DFT results

| crystal | space group | method | formation enthalpy [eV atom⁻¹] |
|---|---|---|---|
| FeTiTaO6 | P42nm, #102 | r²SCAN+U | -2.8 |
| AgCu2AsTe4 | I-42m, #121 | DFT (r2SCAN) | -0.1 |
| RbErZnSe3 | Cmcm, #63 | DFT (r2SCAN) | -1.6 |
| Ba2LaAg5Se6 | C2/m, #12 | DFT (r2SCAN) | -1.2 |
| Ba3Mo2O7 | I4/mmm | DFT (r2SCAN) | -2.7 |
| calcium-ferrite-type CaGa2O4 | - | DFT (r2SCAN) | -2.5 |
| InTa2Se4 | Imm2, #44 | DFT (r2SCAN) | -0.8 |
| AuGeTe | P213 | DFT (r2SCAN) | 0.0 |
| MgMnO4 | Cmcm, #63 | r²SCAN+U | -1.7 |
| LaNi2Zn5 | Immm, #71 | DFT (r2SCAN) | -0.3 |
| SrAuO2 | C2/m, #12 | DFT (r2SCAN) | -1.7 |
| Al11O15N | P1, #1 | DFT (r2SCAN) | -3.1 |
| Sc2GaSi | P21/m | DFT (r2SCAN) | -0.8 |
| Ca2AuIn | Fm-3m, #225 | DFT (r2SCAN) | -0.6 |
| Pr3BiTe2 | Cmmm, #65 | r²SCAN+rVV10 | -1.6 |
| Ru2Al3 | I4/mmm, #139 | DFT (r2SCAN) | -0.8 |